DFT results

1. intermediate for Hf-O bond breaking in aqueous HCl etching of HfO2 (cluster model Hf(OH)F2-OHf(OH)3), 3 further explicit waters, etchant at 1 mol/L, its parts already together, a path on which the metal first binds the new group; at this point: with the bond whole and a new group other than water on the metal: B3LYP-D4/C-PCM distance between the central Hf and the leaving O 2.150 angstrom, length of the new Hf-Cl bond 2.549 angstrom, angle between the newly bound group and the leaving group at the reaction center 89 degrees
2. protolytic elimination of CH3OH from Hf(CH3O)3I + HI to form Hf(CH3O)2I2 in the gas phase: ωB97X-D3(BJ) first reactant's reacting Hf–O bond length 1.91 angstrom, MBO of the reacting Hf–O bond in reactant 1 1.06, Hirshfeld partial charge on the Hf atom of the first reactant 0.77 e, length of the reacting H–I bond in the second reactant 1.61 angstrom, Mayer's bond order for the reacting hydrogen-iodine bond in the second-listed reactant 0.99
3. gas-phase reaction Hf(CH3O)3Cp + Si(OH)3(Si(OH)3) → Hf(Si(OH)3)(CH3O)2Cp + Si(OH)3(OCH3), second reactant: a molecular model of an oxygen vacancy, which is an Si-Si bond; surface modeled: silica: ωB97X-D3(BJ) first reactant's reacting Hf–O bond length 1.94 angstrom, MBO of the reacting Hf–O bond in reactant 1 1.02, Hirshfeld partial charge on the Hf atom of the first reactant 0.73 e, length of the reacting Si–Si bond in the second reactant 2.32 angstrom, MBO of the reacting Si–Si bond in reactant 2 0.88, Hirshfeld partial charge on Si at the reaction site of the second reactant 0.42 e